- freestanding (-111)-oriented monoclinic ZrO2 (P21/c) thin film with a thickness of 5 cation layers, with 4 × (O replaced by NH) on each face per 44 Å² cell: one-shot HSE06 on r²SCAN+rVV10 orbitals and geometries (remark: not checked against measurements; sensitive to the arrangement of H) change in ionization potential relative to the bare film (from the bulk VBM, averaged over both surfaces) -1.71 eV
- TaF5 bound to hydroxylated monoclinic HfO2(-111), areal OH densities: terminal 2.3/nm², bridging 2.3/nm², coverage 0.76 per nm², intact: rev-vdW-DF2//r²SCAN+rVV10 (remark: not checked against measurements; partly dissociated, with a bond stretched by over 18%; distant slab atoms move, so it may depend on the cell's size; counts from the monomer, though the vapour can be largely dimers; a bond of the surface opens) adsorption energy, defined as E(adsorbate/surface) − E(surface) − E(free adsorbate) -2.89 eV
- low-density a-InGaZnO4 model with ρ = 5.53 g·cm⁻³, O atom (bonded to 2 Ga and 1 Zn; 2.73 Å from the defect) at interstitial H (charge -1; as H on metal; nearest metals Ga at 1.5 Å, Ga at 2.5 Å, Ga at 2.6 Å, Zn at 3.2 Å and Ga at 3.4 Å): HSE06 on r²SCAN geometries (remark: such values missed their lab check; a learned potential made the glass; usually not the lowest form at this charge; includes a lasting rearrangement of the glass) ¹⁷O C_Q 5.46 MHz
- K3Au5In [Imma], r2SCAN structure, axes a < c < b: r²SCAN + SOC + Boltzmann transport with a constant mean free path (remark: the same calculation in r2SCAN missed its lab check) ordinary RH at 295 K (H ∥ a, low-field limit, negative if electron-like) -19.3 ×10⁻¹⁰ m³/C, ordinary Hall effect (OHE) coefficient in a weak b-axis magnetic field at 295 K (negative for electrons) -20.5 ×10⁻¹⁰ m³/C, low-field ordinary Hall coeff. (295 K, B ∥ c, n-type negative) -9.28 ×10⁻¹⁰ m³/C, orientation-averaged normal Hall coefficient at 295 K (low field, negative for n-type conduction) -16.4 ×10⁻¹⁰ m³/C
- amorphous SiO2 film surface with an areal OH density of 4.1/nm², reaction O-H* + HfCp(NMe2)3 → O-Hf(C5H5)(NMe2)2* + HNMe2 (HfCp(NMe2)3 = (cyclopentadienyl)tris(dimethylamido)hafnium) at a full inhibitor layer of butanoic acid (bound by nPrCOOH + OH* → C4H7O2* + H2O; 3.4 per nm²), 1.45 nm² cell, gas at 10 Pa: transition-state theory on r²SCAN+rVV10 (remark: not checked against measurements; from a constrained structure, not a true saddle; one patch of a glass that a learned potential made; the separated products may be too high; the slab has a lower form; with estimated vibrations) log10 of the site-normalised net rate (s⁻¹) at 150 °C, parallel reactions not considered -10.0, log10 of the site-normalised net rate (s⁻¹) at 250 °C, parallel reactions not considered -9.0, log10 of the site-normalised net rate (s⁻¹) at 350 °C, parallel reactions not considered -8.4
- solid Zn(C7H9N)2(C2H3OS)2 (C7H9N has SMILES Cc1cncc(C)c1, C2H3OS has SMILES CC(=O)[S-]), molecular crystal, space group P-1, 2 formula units per primitive cell: rev-vdW-DF2 (remark: this method missed its lab check on differences between like compounds; this functional's sublimation energies depend on the pseudopotentials) static-lattice sublimation energy 189.9 kJ/mol, latent heat of sublimation at 298 K, estimated by subtracting 2RT from the static energy 185.0 kJ/mol, cohesive energy of the crystal relative to unrelaxed molecules 196.3 kJ/mol, negative of the intramolecular strain energy in the crystal -6.4 kJ/mol
- β-ZrF4 (-111) surface, reaction Zr(acac)2* + F* + Sn(acac)2(g) → Zr(acac)3* + SnF(acac)(g) at a top Zr atom (originally bonded to 6 F), 1.80 nm² cell: r²SCAN+rVV10 (remark: not checked against measurements) reaction energy ΔE for taking up the ligand -0.15 eV
- the reaction Rh(hfac)* → Rh* + hfac* on Rh(111), hfac: hexafluoroacetylacetonate: rev-vdW-DF2 Rh–O distance in the transition state, breaking bond 2.72 Å, imaginary frequency of the transition state (magnitude, rigid slab) 35 cm⁻¹, net QTAIM charge on the adsorbate in the transition state -0.97 e, ΔZPE‡ (forward) -0.01 eV
- reaction Ru(CH3NC(CH3)NCH2)(Me-amd)* → Ru(Me-amd)* + CH3NC(CH3)NCH2* on Ru(0001), Me-amd: N,N'-dimethylacetamidinate: optB88-vdW//rev-vdW-DF2 (remark: the same calculation in rev-vdW-DF2 missed its lab check) activation energy from the adsorbed reactant 0.79 eV
- α-quartz GeO2, Al-on-Ge substitution (Al_Ge), in its lowest form at each charge: HSE06 (remark: the supercell may bias an open shell's anisotropy; not checked against measurements) algebraically smallest eigenvalue of Pij, the elastic dipole tensor, in the 0 charge state (positive if the crystal expands) -1.1 eV, intermediate principal elastic dipole component, charge 0 (sign convention: positive = expansive) 0.5 eV, maximum eigenvalue of the elastic dipole tensor Pij for q = 0 (positive = expansive) 3.2 eV
- Si(100)-(2×1), with one H on each dimer atom, etch step (*Si)Si(OH)3 + H2O2(g) → *Si(OH) + Si(OH)4(g) (H2O2 breaking the last Si-Si back bond; once the site has reacted with 2 H2O), 1.18 nm² cell: rev-vdW-DF2//r²SCAN+rVV10 (remark: r2SCAN+rVV10 missed its lab check on barriers; a lower path may exist) Ea from the adsorbed state 0.74 eV, transition state energy with respect to the separated reactants 0.27 eV, reverse barrier from the adsorbed products 5.73 eV
- gas-phase reaction Si(OiPr)4 + HF → SiF(OiPr)3 + iPrOH: ωB97M-V//PBE0-D3(BJ) (remark: not checked against measurements; the barrier from the reactants' complex may be much higher) enthalpy of activation, ΔH‡, at T = 298 K for a single step, with separated reactants as the zero of enthalpy 48.1 kJ/mol, one-step free-energy barrier at T = 298 K and p = 1 bar, measured from the isolated reactants 93 kJ/mol, one-step free-energy barrier at T = 500 K and p = 1 bar, measured from the isolated reactants 123 kJ/mol, one-step free-energy barrier at T = 700 K and p = 1 bar, measured from the isolated reactants 153 kJ/mol
- prereaction complex for gas-phase formation of Pt(CH3O)Cl(CO)2 and HCl from PtCl2(CO)2 and CH3OH by protonolysis, singlet: ωB97X-D3(BJ) length of the Pt–Cl bond that is cleaved in the reaction 2.30 Å, MBO of the Pt–Cl bond that breaks in the reaction 0.77, length of the H–O bond that is cleaved in the reaction 0.97 Å, MBO of the H–O bond that breaks in the reaction 0.95, r_Pt–O (bond formed during the reaction) 3.26 Å, Pt-O MBO (bond formed on reaction) 0.05
- pristine W(110), reaction [S]* + AlMe2(OiPr) → Me* + [S]AlMe(OiPr)* (AlMe2(OiPr) = isopropoxodimethylaluminium) at a full inhibitor layer of butanethiol (bound by BuSH → C4H9* + S* + ½ H2; 2.7 per nm²), 1.48 nm² cell, gas at 10 Pa: transition-state theory on optB88-vdW//r²SCAN+rVV10 (remark: not checked against measurements; an unconfirmed saddle; with estimated vibrations) log10 of the rate constant from the adsorbed state in s⁻¹ at 250 °C 4.5
- a shorted capacitor of wurtzite AlN (0001) between W(110) electrodes, 8 cation planes thick, bcc W strained to fit the film, abrupt single-domain model: PBEsol on r²SCAN+rVV10 geometries (remark: not checked against measurements) normal component of the electric field within the film (negative if directed against the polarisation) 4.7 MV/cm
- asymmetric 46.8° grain boundary (1 -12 8)/(14 -3 2) (Σ19) in bcc Mo: RPBE (remark: not checked against measurements) GB energy 2.06 J m⁻²
- AlH(CH3)I* → AlHI* + CH3* on Al/Sc-terminated Al3Sc(111): harmonic transition-state theory on r²SCAN+rVV10//rev-vdW-DF2 (remark: the same calculation in rev-vdW-DF2 missed its lab check on barriers) log₁₀ of the forward rate constant kf (s⁻¹) at 200 °C 3.4, log₁₀ of the forward rate constant kf (s⁻¹) at 300 °C 4.9, log₁₀ of the forward rate constant kf (s⁻¹) at 400 °C 6.0, lg(k_rev/s⁻¹) at 300 °C, site-normalised, unit coverages 7.5, log10 of the reaction probability per gas-surface collision at 300 °C 0.0
- Si0.5Ge0.5(100)-(2×1), with one H on each dimer atom, C atom (in CH3In; bonded to 3 H and In) of reacted InMe3 (split into CH3In (on Ge) and 2 × CH3 (on Si)), coverage 0.82 per nm²: r²SCAN ΔSCF on r²SCAN+rVV10 geometries (remark: its lab check passed, but had no case like this; one random arrangement of the alloy; other products may be lower) C 1s BE (vs. E_vac of the adsorbate-free surface, one-point calibration to experiment) 288.32 eV
- wurtzite AlN containing 4.17 at.% yttrium relative to total cations, stress-free, one quasi-random Al46Y2N48 cell: PBEsol (remark: the same calculation in r2SCAN+rVV10 missed its lab check) squared thickness-mode coupling factor k_t² 8.6 %
- non-crystalline In-Ga oxide of metal composition In:Ga = 2:1, O atom (bonded to 3 In and 1 Ga; 2.82 Å from the defect) at an O vacancy holding two H (charge 0; as two H on metals; the missing O was bonded to 3 In and 1 Ga; nearest metals Ga at 1.9 Å, In at 2.2 Å, In at 2.3 Å, In at 2.5 Å and In at 3.4 Å): LAK on r²SCAN geometries (remark: such values missed their lab check; a learned potential made the glass) ¹⁷O C_Q 2.20 MHz
- fluorine incorporated in place of oxygen in an amorphous oxide of In, Ga and Zn in the atomic ratio 2:1:2, at an O site originally bonded to Zn at 1.97 Å, In at 2.04 Å, In at 2.09 Å, Fermi level at the conduction band minimum, against ½F2 and ½O2: HISS (remark: a learned potential made the glass; not checked against measurements; one site in one model) formation energy in charge state +1 -1.15 eV, formation energy in charge state -1 1.38 eV
- hcp Ru(0001) / 3 atomic planes of N-terminated rock-salt TiN(111) / fcc Rh(111) junction, listed from the bottom up, matched at 9:7:9 surface cells, strained by up to 1.4%, each crystal's close-packed rows turned from the last one's by 19° then 19°: RPBE (remark: the same calculation in r2SCAN missed its lab check; an idealized interface) interfacial work of adhesion between TiN and the underlying Ru 2.31 J m⁻², work of adhesion between the TiN and the upper Rh 1.09 J m⁻²
- an O vacancy near the interface of SiO2 on Si0.75Ge0.25(001) strained to Si, 4.5 Å into the amorphous SiO2 from interface 2, at a site bonded to 2 Si: HSE06 (remark: one site in one model; one charge is only metastable; not converged with the cell's size; this method missed its lab check) trap energy ET − EV for the +2/0 transition, with respect to the a-SiO2 valence band 3.00 eV, E_CBM(a-SiO2) − ε(+2/0) 4.47 eV
- H-passivated Ge(001) (2×1) in which the first atom's dimer partner is one B atom, reaction H* + H* → H2(g) (recombinative desorption) at neighbouring atoms of two dimers in one row (Ge-H and Ge-H), no H on B, 2.56 nm² cell: transition-state theory on r²SCAN+rVV10 (remark: this method missed its lab check on barriers) log10 of the rate constant in s⁻¹ at 300 °C -0.2, log10 of the rate constant in s⁻¹ at 400 °C 1.8, log10 of the rate constant in s⁻¹ at 500 °C 3.3